Computed values

- Ga-Zn-O in the amorphous phase (Ga:Zn at. ratio 5:1), O atom (bonded to 2 Ga and 1 Zn at 1.82 to 1.88 Å), pristine, quenched model 7: HSE06 on r²SCAN geometries (remark: such values missed their lab check; a learned potential made the glass) C_Q(¹⁷O) 6.10 MHz
- In-Ga-O in the amorphous phase (In:Ga at. ratio 2:1), O atom (bonded to 3 In and 1 Ga; 3.97 Å from the defect) at an O vacancy (charge +2; the missing O was bonded to 4 In; nearest metals In at 2.2 Å, In at 2.4 Å, In at 2.6 Å, In at 2.7 Å and In at 3.5 Å): LAK on r²SCAN geometries (remark: such values missed their lab check; a learned potential made the glass) C_Q(¹⁷O) -1.23 MHz